DFT results

crystal  symmetry  system  method  electric quadrupole interaction parameter eQV_zz for osmium [mm/s]  principal component of the electric field gradient at the osmium site [×10²¹ V/m²]  quadrupole asymmetry parameter for osmium
cubic Os$_{3}$Sn$_{7}$  Im$\bar{3}$m, No. 229  189Os Mössbauer resonance  r²SCAN  -11.39  -16.0  0.00
Tb4OsBr4  C2/c  189Os Mössbauer spectrum  r2SCAN+rVV10  13.28  18.6  0.02